{"formula": "V2PtSi2", "sg": "#127", "case": "(100) surface, 9.3 Å film", "xc": "HSE06", "remark": "doubtful: it includes the strain energy of another functional's geometry", "E_surf [J/m^2]": 2.4}
{"formula": "Cd2SnPbP4", "sg": "#82", "xc": "HSE06", "ΔHf [eV per atom]": 0.0}
{"formula": "Ta2WMoO11", "sg": "#160", "case": "ultrathin sheet, 1 layer", "xc": "rVV10", "cleavage energy Ecl [J/m^2]": 0.5}
{"formula": "LaCe2In2", "sg": "#44", "xc": "PBEsol", "mass density [g cm⁻³]": 7.538, "mean nearest-neighbour (NN) spacing [Å]": 2.944, "a [Å]": 4.670, "unit-cell parameter b [Å]": 7.374, "c [Å]": 8.301, "La–neighbour distance averaged over the 9 closest atoms [Å]": 3.445}